Simulation summary

elementary step Al(CH₂CHCH₂)I₂* + * → AlI₂* + CH₂CHCH₂* on Al-terminated Ni₂Al₃(101̄1) by rev-vdW-DF2 (remark: the barrier may be too low, as DFT didn't follow the whole path) => TS Al···C distance (bond cleavage) 3.01 Å, ν_imag of the transition state (magnitude, slab frozen) 38 cm^-1, q_Bader(ads) at the TS -2.49 e, zero-point vibrational energy correction to the forward reaction barrier -0.01 eV